According to r²SCAN, the (101) face of alpha-PdSn$_{2}$ (Sn-terminated, with Pd beneath) has a work function of 4.4 eV.
At the r²SCAN level, the (101) face of orthorhombic Co2 N1 in Pnnm (Co-terminated, with N beneath) shows a work function of 4.0 eV.
At the r²SCAN level, the (0001) face of rhombohedral Bi1 Sc2 Se1 in R-3m (terminated by a half layer of Se, with Sc beneath) shows a work function of 4.2 eV.
According to r²SCAN, the (110) surface of AuBe5-type ZrNi5 in F-43m (ending in ZrNi3 over 2 Ni) has a work function of 4.0 eV.